Calculated properties

trigonal Th2As2Se (P-3m1) by DFT-PBEsol -> atomic volume 26.6 Å³ per atom